DFT-r2SCAN run on non-crystalline In-Ga oxide of metal composition In:Ga = 1:1, In atom (bonded to 6 O at 2.04 to 2.59 Å), defect-free, quenched sample 5 (remark: such values missed their lab check, which had only other elements; a learned potential made the glass; the sign means little, as η is near 1) finished: C_Q (e²qQ/h) of ¹¹⁵In = -306 MHz, electric field gradient asymmetry parameter = 0.94
HSE06 on r2SCAN geometries run on non-crystalline In-Ga oxide of metal composition In:Ga = 2:1, In atom (bonded to 6 O; 2.38 Å from the defect) at interstitial H (charge -1; as a hydroxyl; nearest metals In at 2.1 Å, In at 2.4 Å, In at 2.4 Å, In at 2.7 Å and In at 2.8 Å) (remark: such values missed their lab check, which had only other elements; a learned potential made the glass; the structure isn't a minimum in HSE06; it may ionize in a larger cell; metals trap two of the electrons, and in HSE06 such forms are almost never as stable as charge +1; the sign means little, as η is near 1) finished: C_Q (e²qQ/h) of ¹¹⁵In = 160 MHz
DFT-r2SCAN run on amorphous In-Zn oxide (In:Zn = 2:1), In atom (bonded to 5 O at 2.06 to 2.28 Å), defect-free, quenched sample 4 (remark: such values missed their lab check, which had only other elements; a learned potential made the glass; the sign means little, as η is near 1) finished: C_Q (e²qQ/h) of ¹¹⁵In = -196 MHz, electric field gradient asymmetry parameter = 0.99
DFT-r2SCAN run on amorphous oxide with a metal composition of In:Ga:Zn = 4:1:1, In atom (bonded to 5 O and 1 H; to 6 O without the defect; 2.01 Å from the defect) at an O vacancy holding one H (charge +1; as H on metal; the missing O was bonded to 4 In; nearest metals In at 2.1 Å, In at 2.3 Å, In at 2.5 Å, In at 2.6 Å and Ga at 3.3 Å) (remark: such values missed their lab check, which had only other elements; a learned potential made the glass; the sign means little, as η is near 1) finished: C_Q (e²qQ/h) of ¹¹⁵In = 178 MHz, electric field gradient asymmetry parameter = 0.99
HSE06 on r2SCAN geometries run on amorphous In-Ga-Zn oxide (In:Ga:Zn = 3:2:1), In atom (bonded to 6 O at 2.11 to 2.39 Å), defect-free, quenched sample 4 (remark: such values missed their lab check, which had only other elements; a learned potential made the glass) finished: C_Q (e²qQ/h) of ¹¹⁵In = 260 MHz
DFT-r2SCAN run on amorphous oxide with a metal composition of In:Ga:Zn = 2:3:1, In atom (bonded to 5 O; to 6 O without the defect; 2.52 Å from the defect) at an O vacancy (charge +2; the missing O was bonded to 1 In and 2 Ga; nearest metals Ga at 1.9 Å, Ga at 2.3 Å, In at 2.5 Å, In at 3.0 Å and Ga at 3.2 Å) (remark: such values missed their lab check, which had only other elements; a learned potential made the glass) finished: C_Q (e²qQ/h) of ¹¹⁵In = 199 MHz, electric field gradient asymmetry parameter = 0.66
LAK on r2SCAN geometries run on amorphous In-Ga-Zn oxide (In:Ga:Zn = 5:1:3), In atom (bonded to 6 O; 3.27 Å from the defect) at interstitial H (charge -1; as H on metal; nearest metals Zn at 1.7 Å, In at 1.9 Å, In at 2.7 Å, In at 3.3 Å and Ga at 3.3 Å) (remark: such values missed their lab check, which had only other elements; a learned potential made the glass; usually not the lowest form at this charge) finished: C_Q (e²qQ/h) of ¹¹⁵In = -226 MHz
HSE06 on r2SCAN geometries run on non-crystalline In-Ga oxide of metal composition In:Ga = 3:1, In atom (with a share of the trapped electrons; neighbours O at 2.14, 2.19, 2.22 and 2.32 Å; nearest metal In at 2.96 Å; 2.68 Å from the defect) at interstitial H (charge -1; as a hydroxyl; nearest metals Ga at 2.4 Å, In at 2.6 Å, In at 2.7 Å, In at 2.8 Å and In at 2.9 Å) (remark: such values missed their lab check, which had only other elements; a learned potential made the glass; metals trap two of the electrons, and in HSE06 such forms are almost never as stable as charge +1; includes a lasting rearrangement of the glass; the sign means little, as η is near 1) finished: C_Q (e²qQ/h) of ¹¹⁵In = 282 MHz, electric field gradient asymmetry parameter = 0.86
DFT-r2SCAN run on amorphous In-Ga-Zn oxide (In:Ga:Zn = 2:1:2), In atom (bonded to 4 O and 1 H; to 5 O without the defect; 1.82 Å from the defect) at an O vacancy with one H 2.2 Å away (charge -1; as H on metal; the missing O was bonded to 2 In and 1 Zn; the metals nearest to the vacant site are Zn at 1.7 Å, In at 2.0 Å, In at 2.4 Å, Zn at 2.9 Å and Ga at 3.5 Å) (remark: such values missed their lab check, which had only other elements; a learned potential made the glass; metals trap two of the electrons, and in HSE06 such forms are almost never as stable as charge +1) finished: C_Q (e²qQ/h) of ¹¹⁵In = 266 MHz, electric field gradient asymmetry parameter = 0.77
DFT-r2SCAN run on amorphous In-Zn oxide (In:Zn = 5:1), In atom (bonded to 6 O; 3.61 Å from the defect) at interstitial H (charge -1; as H on metal; nearest metals Zn at 1.8 Å, In at 2.0 Å, In at 3.3 Å, In at 3.3 Å and In at 3.4 Å) (remark: such values missed their lab check, which had only other elements; a learned potential made the glass; usually not the lowest form at this charge) finished: C_Q (e²qQ/h) of ¹¹⁵In = -194 MHz, electric field gradient asymmetry parameter = 0.61
DFT-r2SCAN run on amorphous oxide with a metal composition of In:Ga:Zn = 5:1:6, In atom (bonded to 6 O; 2.78 Å from the defect) at interstitial H (charge +1; as a hydroxyl; nearest metals In at 2.6 Å, Zn at 2.7 Å, In at 2.8 Å, In at 2.8 Å and Ga at 2.9 Å) (remark: such values missed their lab check, which had only other elements; a learned potential made the glass; the sign means little, as η is near 1) finished: C_Q (e²qQ/h) of ¹¹⁵In = 213 MHz, electric field gradient asymmetry parameter = 0.94
HSE06 on r2SCAN geometries run on amorphous In-Ga oxide (In:Ga = 1:2), In atom (bonded to 6 O at 2.05 to 2.38 Å), defect-free, quenched sample 4 (remark: such values missed their lab check, which had only other elements; a learned potential made the glass) finished: C_Q (e²qQ/h) of ¹¹⁵In = -216 MHz
DFT-r2SCAN run on amorphous In-Zn oxide (In:Zn = 1:1), In atom (with a share of the trapped electrons; neighbours O at 2.10, 2.13, 2.15 and 2.26 Å; nearest metal In at 2.67 Å; 4.56 Å from the defect) at interstitial H (charge -1; as a hydroxyl; nearest metals In at 2.6 Å, Zn at 2.6 Å, In at 2.6 Å, In at 2.9 Å and Zn at 2.9 Å) (remark: such values missed their lab check, which had only other elements; a learned potential made the glass; metals trap two of the electrons, and in HSE06 such forms are almost never as stable as charge +1; includes a lasting rearrangement of the glass; the sign means little, as η is near 1) finished: C_Q (e²qQ/h) of ¹¹⁵In = 189 MHz, electric field gradient asymmetry parameter = 0.84
HSE06 on r2SCAN geometries run on amorphous oxide with a metal composition of In:Ga:Zn = 3:1:1, In atom (bonded to 4 O; to 5 O without the defect; 2.37 Å from the defect) at an O vacancy (charge +2; the missing O was bonded to 2 In and 2 Zn; nearest metals Zn at 2.1 Å, In at 2.2 Å, In at 2.4 Å, Zn at 3.1 Å and In at 3.8 Å) (remark: such values missed their lab check, which had only other elements; a learned potential made the glass) finished: C_Q (e²qQ/h) of ¹¹⁵In = -337 MHz
HSE06 on r2SCAN geometries run on amorphous oxide with a metal composition of In:Ga:Zn = 1:4:1, In atom (bonded to 5 O; 3.73 Å from the defect) at an O vacancy holding one H (charge -1; as H on metal; the missing O was bonded to 2 Ga; nearest metals Ga at 1.9 Å, Ga at 2.3 Å, Zn at 2.6 Å, Ga at 2.9 Å and Zn at 3.0 Å) (remark: such values missed their lab check, which had only other elements; a learned potential made the glass; metals trap two of the electrons, and in HSE06 such forms are almost never as stable as charge +1) finished: C_Q (e²qQ/h) of ¹¹⁵In = 192 MHz
HSE06 on r2SCAN geometries run on amorphous oxide with a metal composition of In:Ga:Zn = 1:1:2, In atom (bonded to 5 O at 2.06 to 2.41 Å), defect-free, quenched sample 8 (remark: such values missed their lab check, which had only other elements; a learned potential made the glass) finished: C_Q (e²qQ/h) of ¹¹⁵In = -228 MHz
HSE06 on r2SCAN geometries run on amorphous oxide with a metal composition of In:Ga:Zn = 10:1:1, In atom (bonded to 6 O; to 5 O without the defect; 3.76 Å from the defect) at an O vacancy (charge +2; the missing O was bonded to 2 In and 2 Zn; nearest metals Zn at 2.2 Å, In at 2.3 Å, In at 2.5 Å, Zn at 2.5 Å and In at 3.4 Å) (remark: such values missed their lab check, which had only other elements; a learned potential made the glass) finished: C_Q (e²qQ/h) of ¹¹⁵In = -282 MHz
HSE06 on r2SCAN geometries run on non-crystalline In2O3, In atom (bonded to 5 O; 3.09 Å from the defect) at interstitial H (charge -1; as H on metal; nearest metals In at 1.8 Å, In at 2.0 Å, In at 3.1 Å, In at 3.2 Å and In at 3.2 Å) (remark: such values missed their lab check, which had only other elements; a learned potential made the glass; usually not the lowest form at this charge) finished: C_Q (e²qQ/h) of ¹¹⁵In = -218 MHz
HSE06 on r2SCAN geometries run on non-crystalline In-Ga oxide of metal composition In:Ga = 1:5, In atom (bonded to 6 O at 2.12 to 2.30 Å), defect-free, quenched sample 8 (remark: such values missed their lab check, which had only other elements; a learned potential made the glass; the sign means little, as η is near 1) finished: C_Q (e²qQ/h) of ¹¹⁵In = 201 MHz
DFT-r2SCAN run on amorphous oxide with a metal composition of In:Ga:Zn = 2:1:3, In atom (bonded to 4 O; to 5 O without the defect; 2.46 Å from the defect) at an O vacancy (charge +2; the missing O was bonded to 2 In and 1 Zn; nearest metals In at 2.3 Å, In at 2.5 Å, Zn at 2.8 Å, Ga at 2.9 Å and Ga at 3.0 Å) (remark: such values missed their lab check, which had only other elements; a learned potential made the glass) finished: C_Q (e²qQ/h) of ¹¹⁵In = 244 MHz, electric field gradient asymmetry parameter = 0.55
LAK on r2SCAN geometries run on reduced-density amorphous InGaZnO4 (ρ = 4.75 g cm⁻³), In atom (with a share of the trapped electrons; neighbours O at 2.16, 2.23, 2.25, 2.41 and 2.43 Å; nearest metal Zn at 2.91 Å; 1.75 Å from the defect) at an O vacancy holding one H (charge -1; as H on metal; the missing O was bonded to 3 In; nearest metals In at 1.7 Å, In at 1.7 Å, In at 2.2 Å, Zn at 3.1 Å and Zn at 3.3 Å) (remark: such values missed their lab check, which had only other elements; a learned potential made the glass; it may ionize in a larger cell; metals trap two of the electrons, and in HSE06 such forms are almost never as stable as charge +1) finished: C_Q (e²qQ/h) of ¹¹⁵In = 186 MHz, electric field gradient asymmetry parameter = 0.47
HSE06 on r2SCAN geometries run on non-crystalline In-Zn oxide of metal composition In:Zn = 1:5, In atom (bonded to 6 O; 2.86 Å from the defect) at interstitial H (charge -1; as a hydroxyl; nearest metals Zn at 2.4 Å, Zn at 2.4 Å, Zn at 2.6 Å, Zn at 2.8 Å and In at 2.9 Å) (remark: such values missed their lab check, which had only other elements; a learned potential made the glass; it may ionize in a larger cell; metals trap two of the electrons, and in HSE06 such forms are almost never as stable as charge +1) finished: C_Q (e²qQ/h) of ¹¹⁵In = -66 MHz